Calculated properties

Q: What does HSE06 ΔSCF on r²SCAN+rVV10 geometries give for a C atom (in a molecule with no bond to the surface; bonded to 2 O and C) of intact adsorbed CF3COOH on α-cristobalite SiO2(101) with OSiMe3 and OH coverages of 2.4 and 2.4 nm⁻² (coverage 0.61 per nm²) (remark: not checked against measurements; one of several forms of this termination; at best metastable, as a reacted form is lower; less sure, as electrons probably drifted into a level that the hole pulls down)?
A: The C 1s core-level shift (CLS) from the line of C with bonds to 2 O and to C in gas-phase CF3COOH is -1.43 eV.

Task: estimate the transition-state theory on PBEsol result for a single Al adatom at an A step (with a square microfacet) of Zr(0001) (remark: the same calculation in r2SCAN+rVV10 missed its lab check on barriers; only a scale, as the barrier is under 3 kT).
Answer: terrace hopping rate per path at 25 °C 2.5e+11 s⁻¹, terrace hopping rate per path at 100 °C 4.3e+11 s⁻¹, terrace hopping rate per path at 250 °C 8e+11 s⁻¹ and terrace hopping rate per path at 400 °C 1.1e+12 s⁻¹

Task: estimate the r2SCAN meta-GGA result for Ru at the Σ7 (321)[-111] symmetric tilt grain boundary in fcc Rh (substituting for Rh 1.9 Å from the boundary plane, one solute atom per 0.81 nm²) (remark: this method missed its lab check).
Answer: dopant or impurity segregation energy, bulk Rh substitutional site as zero (negative if trapped) 0.05 eV

Task: estimate the r²SCAN+rVV10 result for XeF2 precursor or reactant on an unpassivated β-Si3N4(0001) surface (coverage 0.67 per nm², reacted: split into Xe (on Si) and 2 × F (on Si), 2 Xe-F bonds opened) (remark: the surface is metastable, as it has a lower form).
Answer: shortest adsorbate–surface Xe–Si distance 2.86 Å and shortest adsorbate–surface F–Si distance 1.57 Å